Simulation summary

Pt5ZrMg4 (P4/mmm) | DFT-r2SCAN | plasma frequency 5.17 eV | rms Fermi velocity 6.69 ×10⁵ m/s | resistivity times mean free path 14.2 ×10⁻¹⁶ Ω m² | lowest plasma frequency 4.81 eV | highest plasma frequency 5.81 eV | resistivity times mean free path along best axis 12.3 ×10⁻¹⁶ Ω m²
Co2ZrSiC (Cmcm) | DFT-r2SCAN | plasma frequency 1.65 eV | rms Fermi velocity 2.09 ×10⁵ m/s | resistivity times mean free path 40.8 ×10⁻¹⁶ Ω m² | lowest plasma frequency 1.23 eV | highest plasma frequency 1.88 eV | resistivity times mean free path along best axis 30.9 ×10⁻¹⁶ Ω m²
AuPt4La5 (Immm) | DFT-r2SCAN | plasma frequency 4.44 eV | rms Fermi velocity 6.52 ×10⁵ m/s | resistivity times mean free path 16.9 ×10⁻¹⁶ Ω m² | lowest plasma frequency 4.17 eV | highest plasma frequency 4.83 eV | resistivity times mean free path along best axis 14.0 ×10⁻¹⁶ Ω m²
manganese aluminum (MnAl) (I41/amd) | DFT-r2SCAN | plasma frequency 4.63 eV | rms Fermi velocity 5.61 ×10⁵ m/s | resistivity times mean free path 15.5 ×10⁻¹⁶ Ω m² | lowest plasma frequency 3.52 eV | highest plasma frequency 5.09 eV | resistivity times mean free path along best axis 14.1 ×10⁻¹⁶ Ω m²
Co2ScB6 (Immm) | DFT-r2SCAN | plasma frequency 2.85 eV | rms Fermi velocity 2.93 ×10⁵ m/s | resistivity times mean free path 19.5 ×10⁻¹⁶ Ω m² | lowest plasma frequency 1.91 eV | highest plasma frequency 3.58 eV | resistivity times mean free path along best axis 12.9 ×10⁻¹⁶ Ω m²
SnAg2Se2 (R-3m) | DFT-r2SCAN | plasma frequency 1.28 eV | rms Fermi velocity 3.89 ×10⁵ m/s | resistivity times mean free path 121 ×10⁻¹⁶ Ω m² | lowest plasma frequency 1.24 eV | highest plasma frequency 1.30 eV | resistivity times mean free path along best axis 119 ×10⁻¹⁶ Ω m²
SnMg2Ag3S6 (C2/m) | DFT-r2SCAN | plasma frequency 2.45 eV | rms Fermi velocity 2.89 ×10⁵ m/s | resistivity times mean free path 26.7 ×10⁻¹⁶ Ω m² | lowest plasma frequency 2.13 eV | highest plasma frequency 2.94 eV | resistivity times mean free path along best axis 20.6 ×10⁻¹⁶ Ω m²
Sc6PtGa5 (Cmmm) | DFT-r2SCAN | plasma frequency 2.77 eV | rms Fermi velocity 3.53 ×10⁵ m/s | resistivity times mean free path 26.1 ×10⁻¹⁶ Ω m² | lowest plasma frequency 2.35 eV | highest plasma frequency 3.15 eV | resistivity times mean free path along best axis 17.8 ×10⁻¹⁶ Ω m²